crystal & symmetry & system & functional & remark & substitution energy [eV] \\
\hline
HfTi3Al2C2 & P3m1 & Mg substituting for Ti (site 3 of 3), 1 in 12 & HSE06 & - & 2.64 \\
In4AlP3As2 & Cm & Ge substituting for As, 1/6 substitution & PET-OMat-S (machine-learned potential) & - & 1.25 \\
MnAl & Pm-3m & Au substituting for Mn, 1/16 substitution & HSE06 & - & -0.49 \\
CuF3 & Im-3 & Cd substituting for Cu, 1 in 8 & PET-OMat-S (machine-learned potential) & - & -0.94 \\
IrPd3Ge2Si2 & Pm & Cu substituting for Ge (site 1 of 2), 1/8 substitution & HSE06 & doubtful: it includes the strain energy of another functional's geometry & 0.89 \\
Sr2PdZn5 & P2_1/m & Ga substituting for Zn (3-fold site), 1/20 substitution & HSE06 & - & -0.34 \\
Pt2Al3 & P-3m1 & Mo substituting for Pt, 1/18 substitution & PBEsol & doubtful & 3.76 \\
Sr2CdAsSb & Cmc2_1 & Se substituting for Sb, 1/6 substitution & r2SCAN & doubtful & -0.70 \\
Ta6NbN7 & Pm & Hf substituting for Ta (site 2 of 3), 1 in 12 & r2SCAN+rVV10+SOC & doubtful: it includes the strain energy of another functional's geometry & -0.18 \\
La4Zn3Si5 & P-6m2 & Hg substituting for Zn (site 2 of 2), 1/9 substitution & MS0 & doubtful: it includes the strain energy of another functional's geometry & 0.04 \\
W2C & Pbcn & Si substituting for C, 1 in 8 & MS2 & doubtful: it includes the strain energy of another functional's geometry & 3.66 \\
NbCoCuIn & F-43m & Ru substituting for Co, 1 in 8 & rVV10 & doubtful: it includes the strain energy of another functional's geometry & 0.12 \\
CoPt5 & P-62m & Au substituting for Pt (next to 2 Co and 10 Pt), 1/30 substitution & optPBE-vdW & doubtful: it includes the strain energy of another functional's geometry & 0.44 \\
SrPdZnGe2 & I-4m2 & Pt substituting for Pd, 1/5 substitution & BEEF-vdW & doubtful: it includes the strain energy of another functional's geometry & -0.10 \\
W2TiSiC4 & P3m1 & Ge substituting for C (next to 4 W), 1 in 16 & PBEsol & - & 1.63 \\
Zr3AlC & Cmcm & Na substituting for Zr (15-fold site), 1/18 substitution & r2SCAN & - & 3.20 \\